Simulation summary

Within r2SCAN, MgZnCl4 in P2/m is found to have a computed smallest direct gap of 4.931 eV.

Within r2SCAN, ordered Sn0.25Si0.75S2 in C2 (+1.8% shear, axes [010] and [001]) is found to have a computed smallest direct gap of 2.658 eV.

Within rev-vdW-DF2, TaAuLiCl6 in R3 (at p = 1 GPa) is found to have a (V − V_0)/V_0 of -4.351 %.

Within PBE, Ni6Co3Fe2Mn in Pmm2 is found to have a D(E) averaged from about 0.4 eV below to about 0.4 eV above E_F of 0.914 states/eV per atom, a spin polarisation near the Fermi level of -24.83 % and a maximum site-projected spin moment of 2.973 μB.

Within MACE-MPA-0+D3(BJ) (machine-learned potential), Ti2SrSnO6 in P4/mmm is found to have a lowest zone-center optical phonon frequency (negative if imaginary) of -163.2 cm-1.

SnPdCe in F-43m was studied in PBEsol, where its Poisson's ratio (Hill) equals 0.336, its longitudinal wave velocity of the polycrystalline aggregate equals 4.112 km/s, its S-wave velocity of the polycrystalline material equals 2.042 km/s and its Debye temperature Θ_D from the average sound velocity equals 235.9 K.

Within PBE, Al2NP in P3m1 is found to have a lowest zone-center optical phonon frequency (negative if imaginary) of 144.1 cm-1.

Au2NiPt in P2/m (cell parameters taken from PtPdAu2) was studied in PBEsol, where its mean nearest-neighbour distance equals 2.776 Å and its average Ni-site bond length (12 nearest neighbors) equals 2.809 Å.